r²SCAN gives an O atom (bonded to 3 Ga; 3.83 Å from the defect) at interstitial H (charge +1; as a hydroxyl; nearest metals Ga at 2.4 Å, Ga at 2.7 Å, Ga at 3.1 Å, Ga at 3.3 Å and Ga at 3.3 Å) in amorphous-phase Ga2O3 (remark: not checked against measurements; a learned potential made the glass; without the cell's charged background, about 0.2 eV higher per unit of positive charge; with the core hole its sign may differ) an O 1s BE shift (initial state only) vs. mean O BE of the defect-free film of -0.77 eV and a defect-induced initial-state shift in the O 1s binding energy of the same atom of -0.04 eV.
HSE06 at r2SCAN's lattice predicts that As at the N position neighboring B at the Ga position in wurtzite GaN (P6_3mc) (charge +1, Cs symmetry, local vibrational mode: the 2nd highest of 7) has a vibrational frequency in the harmonic approximation of 846 1/cm.
LAK on r2SCAN geometries gives a Zn atom (bonded to 5 O; 2.44 Å from the defect) at interstitial H (charge -1; as a hydroxyl; nearest metals Ga at 2.4 Å, Zn at 2.4 Å, In at 2.5 Å, In at 2.8 Å and Ga at 3.3 Å) in amorphous InGaZnO4 (cooled at 3 K/ps) (remark: such values missed their lab check; a learned potential made the glass; it may ionize in a larger cell; metals trap two of the electrons, and in HSE06 such forms are almost never as stable as charge +1; includes a lasting rearrangement of the glass) a ⁶⁷Zn C_Q of -19.1 MHz.
rev-vdW-DF2 predicts that N2O adsorbed on O-precovered Mo(110) with 10.7 O atoms per nm² (surface cell area 1.12 nm²) (remark: the layer rearranges into a higher form than its reference, and a lower one may exist; an adsorbed state may be short-lived; it may split as it lands; the layer has a lower arrangement that the search missed) has a net adsorbate charge (Bader partitioning of the electron density) of -1.44 e, a work-function difference between the surface with and without the adsorbate of 0.40 eV and a highest harmonic wavenumber of the adsorbate of 1053 1/cm.
BEEF-vdW on rescaled rev-vdW-DF2 geometries predicts that inward diffusion of O at the Ni/Si-terminated NiSi(010) surface (axes b < a < c, 1.7 O atoms/nm², from its most stable site on the surface to that up to 2.15 Å deep) (remark: not checked against measurements; a whole plane shifted sideways, so it may depend on the slab's size; a lower route may have been missed) has an overall activation barrier Ea (not ZPE-corrected) of 3.50 eV.
HSE06 predicts that Al at the Si position neighboring a N antisite on the O site in sinoite (Si2N2O) (charge 0, spin 1, about C1 symmetry, nucleus: N with 3 Si at 1.69 to 1.74 Å, 2.74 Å from the atom with the most spin) has a ¹⁴N principal hyperfine coupling constant (smallest in magnitude) of -0.55 MHz, an intermediate-magnitude principal value of the ¹⁴N hyperfine tensor of -0.57 MHz, a ¹⁴N hyperfine A-tensor eigenvalue with the largest absolute value of 3.80 MHz and a core polarisation term of the ¹⁴N isotropic HFCC of -1.33 MHz.
r²SCAN gives Pd at an interstitial site in cubic TiC (Fm-3m) (remark: not checked against measurements; it pushes an atom of C off its site) a Pd defect formation energy (reference: elemental bulk Pd) of 6.58 eV.
HSE06 predicts that Ag at the Si position in beta-Si3N4 (charge -1, spin 1, about Cs symmetry, nucleus: N with 3 Si at 1.72 to 1.74 Å, 4.62 Å from the atom with the most spin) has an a_iso(¹⁴N) of 3.83 MHz, an axial part b of the ¹⁴N hyperfine interaction (A∥ = a_iso + 2b) of 1.35 MHz, a ¹⁴N nuclear quadrupole coupling constant of -2.09 MHz, an asymmetry parameter η of 0.15, an atomic spin population (Voronoi partitioning) of 0.047 electrons and a s-orbital spin population in the atom's PAW sphere of 0.003 electrons.